r2SCAN run on Ra2AcAgCu2O7 [Pmmm] finished: magnetic moment = 0.00 μB per atom
r2SCAN run on KLaTe4 [P4/nbm] finished: magnetic moment = 0.00 μB per atom
PBE run on Ni2Mn3O8 [C2/m] finished: magnetic moment = 0.38 μB per atom
r2SCAN run on Ba5As2Te2 [C2/m] finished: magnetic moment = 0.00 μB per atom
r²SCAN+rVV10 run on RbTlS2 [I4/mcm] finished: magnetic moment = 0.00 μB per atom
r2SCAN run on elpasolite Cs2KEuF6 finished: magnetic moment = 0.60 μB per atom
r2SCAN run on Rb2V2F11 [I4/mmm] (remark: the magnetic order is undecided) finished: magnetic moment = 0.07 μB per atom
r²SCAN+rVV10 run on MoSi2N4 [P63/mmc] finished: magnetic moment = 0.00 μB per atom
r²SCAN+rVV10 run on Na8Li25F33 [I4/mmm] finished: magnetic moment = 0.00 μB per atom
r2SCAN run on colquiriite-type LiCaCrF6 (remark: the magnetic order is undecided) finished: magnetic moment = 0.33 μB per atom
r2SCAN run on Rb3Ag3F13 [P1] (remark: the magnetic order is undecided) finished: magnetic moment = 0.05 μB per atom
r2SCAN run on LuHfHO3 [P-1] finished: magnetic moment = 0.00 μB per atom
HSE06 run on NiMo2O6 [Pbcn] finished: magnetic moment = 0.00 μB per atom
PBE run on Hf3Sb [Pm-3n] finished: magnetic moment = 0.00 μB per atom
PBE run on Cu7Sb2S9 [C2] finished: magnetic moment = 0.00 μB per atom
PBE run on Ag2MnSnSe4 [Pmn21] finished: magnetic moment = 0.00 μB per atom
r²SCAN+U run on Na2FeTeO6 [R3] (remark: the magnetic order is undecided) finished: magnetic moment = 0.40 μB per atom
vdW-DF3-opt2 run on LuBiSe3 [Cmc21] finished: magnetic moment = 0.00 μB per atom
r2SCAN run on Zr2TcRu [Fm-3m] finished: magnetic moment = 0.00 μB per atom
r2SCAN run on Ca2Co4GaP3 [P4mm] finished: magnetic moment = 0.14 μB per atom
r2SCAN run on MoRuSi [Pnma] finished: magnetic moment = 0.00 μB per atom
HSEsol run on Tl2GeSe3 [P-1] finished: magnetic moment = 0.00 μB per atom
r²SCAN+rVV10 run on Cs4Ra2SnAs4 [Cc] finished: magnetic moment = 0.00 μB per atom
r²SCAN+rVV10 run on KTaN2 [P212121] finished: magnetic moment = 0.00 μB per atom